Computed values

non-crystalline SiO₂ with 4.1 surface OH groups per square nanometer, reaction [C2H3O2]* + Mo(MeCp)(CO)2(NO) → [C2H3O2]Mo(MeCp)(CO)(NO)* + CO (Mo(MeCp)(CO)2(NO) = dicarbonyl(methylcyclopentadienyl)(nitrosyl)molybdenum) at a full inhibitor layer of acetic acid (bound by AcOH + OH* → C2H3O2* + H2O; 3.4 per nm²), A = 1.45 nm², P = 10 Pa by transition-state theory on ωB97M-V//r2SCAN+rVV10 (remark: not checked against measurements; from a constrained structure, not a true saddle; one patch of a glass that a learned potential made; the slab has a lower form; with estimated vibrations) → Arrhenius activation energy of the reaction from the adsorbed state (250 °C) 1.28 eV, log10 of the rate constant of the reaction from the adsorbed state in s⁻¹ (250 °C) 0.5, log10 of the reverse rate constant in s⁻¹ (250 °C) 11.4, log10 of the reaction probability per collision (250 °C) -10.8
amorphous Si3N4 with 4.3 NH2 and 4.3 NH per nm², carrying the product of CoCp(CO)2 → Co(C5H5)(CO)* + CO, reaction Co(C5H5)(CO)* + H2 → CoH(C5H5)(CO)* + H* (with that H on an atom that held the fragment), 1.16 nm² of surface per supercell by r2SCAN+rVV10 (remark: not checked against measurements; its edge-sharing tetrahedra may be unusually reactive; one patch of a glass that a learned potential made; other bonds change too; the path runs on past a lower product; the precursor's own reaction is doubtful; the slab has a lower form) → reaction energy (from the separated reactants to the adsorbed products) 0.11 eV
fully H-covered 4H-SiC(0001) with one adatom on each top Si site, reaction Ru(PhEt)(Et-chd) → Ru(PhEt)* + Et-chd (Ru(PhEt)(Et-chd) = (1-ethyl-1,4-cyclohexadiene)(ethylbenzene)ruthenium), A = 0.98 nm², P = 10 Pa by transition-state theory on r2SCAN+rVV10 (remark: this method missed its lab check on sticking probabilities; a lower path may exist; a structure isn't fully relaxed; crowded by its periodic images; on the hexagonally stacked one of this polytype's two terraces; the saddle may be that of another motion) → log10 of the net rate per site in s⁻¹, ignoring competing reactions (150 °C) -13.5, log10 of the net rate per site in s⁻¹, ignoring competing reactions (250 °C) -10.9, log10 of the net rate per site in s⁻¹, ignoring competing reactions (350 °C) -9.2, log10 of the net rate per site in s⁻¹, ignoring competing reactions (450 °C) -7.9
clean C54-TiSi₂(001) surface, reaction [C6H6N]* + MoCl5 → Cl* + [C6H6N]MoCl4 at a full inhibitor layer of aniline (bound by aniline → C6H6N* + H*; 4.5 per nm²), A = 1.57 nm², P = 10 Pa by transition-state theory on r2SCAN+rVV10 (remark: not checked against measurements; from a constrained structure, not a true saddle; the slab has a lower form; with estimated vibrations) → log10 of the reaction probability per collision (400 °C) -12.8